Simulation summary

Within HSE06, Hf6Ta4Ga5Ge (C2) (middle pair) (remark: doubtful: it includes the strain energy of another functional's geometry) is found to have an E_int of the pair (< 0 for attraction) of 0.042 eV.

Within MACE-MPA-0 (machine-learned potential), As₂Ga₅P₂Sb₂Sn (#1) (close pair) is found to have an E_int of the pair (< 0 for attraction) of -0.037 eV.

Au2SiSb5Se6 (P1) (middle pair) was studied in PET-OMat-S (machine-learned potential) (remark: doubtful: the cells may differ in a second way, such as a distortion that only some of them made, so their differences needn't come from the stated change), where its E_int of the pair (< 0 for attraction) equals 0.023 eV.

Within r2SCAN0, Ba₆Ni₂O₇Si (#1) (close pair) (remark: doubtful: it includes the strain energy of another functional's geometry) is found to have an E_int of the pair (< 0 for attraction) of -2.926 eV.